Computed values

The neutral point defect Cr<sub>Pd</sub> (next to 4 Cr and 8 Pd) in Cr1 Pd6 V1 (P4/mmm) (32 atoms/cell) was studied in PBEsol, where its density of states within about 0.4 eV of the Fermi level equals 1.011 states/eV per atom, its spin polarisation near the Fermi level equals 62.60 %, its net spin moment of the cell equals 20.17 μB and its largest spin moment on one atom equals 3.088 μB.

Co1 Ge2 Ir1 La1 (I-4m2) was studied in r2SCAN+rVV10, where its density of states within about 0.4 eV of the Fermi level equals 0.529 states/eV per atom.

Cu1 Mo2 Ru1 (P4mm) was studied in PBEsol, where its lattice constant a equals 3.165 Å and its lattice constant c equals 5.575 Å.

Within HSEsol, the monoclinic wolframite-type copper tungstate(010) surface (t<sub>film</sub> = 5.5 Å) (remark: not the ground state) is found to have an ionization energy of 8.31 eV.

Within rVV10, ordered Hf<sub>0.6</sub>Ti<sub>0.4</sub>Se<sub>1.6</sub>Te<sub>0.4</sub> (Cm) is found to have a calculated band gap of 0.00 eV.

the H-phase Ti<sub>2</sub>AlN(10-10) surface (t<sub>film</sub> = 7.7 Å) was studied in LDA, where its density of states within about 0.2 eV of the Fermi level equals 0.789 states/eV per atom.

A 2D slab of Ni2 Te3 V1 (P2<sub>1</sub>/m) (number of layers: 2) was studied in HSE03, where its work function equals 4.81 eV.

Within r2SCAN, the point defect Al<sub>Ni</sub> (next to 3 Cr and 9 Ni) in Cr1 Ni5 (P-62m) (site fraction 1/30) is found to have a substitution energy of -1.24 eV.